With DFT-r2SCAN, we obtain for wurtzite ZnO doped with 66.7% Mg on the cation sites ((0001) film, in-plane biaxial strain -1%, a single quasi-random Mg₃₂Zn₁₆O₄₈ configuration) (remark: the same calculation in r2SCAN+rVV10 missed its lab check) an in-plane optical dielectric constant (perpendicular to c) of 3.15 and an optical dielectric constant along the c-axis of 3.23.